DFT results

## h-BN (space group P63/mmc), B on N's site next to C on N's site, at the measured lattice, charge 0, spin 1/2, about C1 symmetry, nucleus: B with 1 N at 1.38 Å, 1 C at 1.50 Å and 1 B at 1.59 Å, 1.59 Å from the atom with the most spin
DD-PBE0 on HSE06 geometries results
a_iso(¹¹B): 18.5 MHz
dipolar hyperfine coupling T of ¹¹B (A∥ = a_iso + 2T): 10.8 MHz
e²qQ/h for ¹¹B: -3.31 MHz
Voronoi spin population of the atom: 0.119 electrons

## amorphous Ta2O5 with 4.7 OH groups/nm², C atom (in C2H6AlO; bonded to 2 H, C and Al) of the adsorbed product of the step O-AlEt2* + H2O → O-AlEt(OH)* + C2H6 (earlier: AlEt3 monomer binds at O-H and loses Et as C2H6), θ = 0.79 nm⁻²
HSE06 ΔSCF on r2SCAN+rVV10 geometries results
remark: its lab check passed, but had no case like this; one small patch, and a learned potential made the glass; the surface is metastable, as it has a lower form; the product may have lower forms
E_B(C 1s) (adsorbate-free surface E_vac = 0, calibrated to one experimental line): 287.69 eV